{"formula": "TiFeH4", "sg": "R-3m", "xc": "r²SCAN", "V/N [Å³ per atom]": 7}